DFT results

Calculations on NbFeAl in Amm2 (double counting: fixed, kelvin: 600, wavelength: 633) with r2SCAN+DMFT at 600 K with a fixed double counting yield an energy gap of the paramagnetic phase in the DMFT optical-response calculation of 0.0 eV, a DMFT reflectance at 633 nm of 60 %, an optical absorption coefficient α at λ = 633 nm (DMFT) of 75.7 per μm, a DMFT optical conductivity integrated up to 0.5 eV, normalized to the band-structure value of 89 %, a DMFT-calculated solar-weighted absorptance of the optically smooth metal of 38 % and a light transmittance τ_v (metal film, thickness 10 nm, DMFT) of 18 %.